Q: What does PBE give for B1 Mn2 Mo4 [Fd-3m]?
A: The magnetic moment per atom is 0.4 μB/atom.

Task: estimate the WC result for Cu1 Ru1 Se1 Te1 [R3m] (remark: doubtful: it includes the strain energy of another functional's geometry).
Answer: ΔEf 0.1 eV atom⁻¹

Q: What does EAM (force field) give for Al3 Pt1 [P4/mmm]?
A: The atomic volume is 16 Å³/atom.

Q: What does LDA give for Ag1 Ti2 [I4/mmm]?
A: The mean density of states in a window of roughly ±0.2 eV centred on EF is 0.783 states/eV per atom and the average vF is 3.215 10⁵ m/s.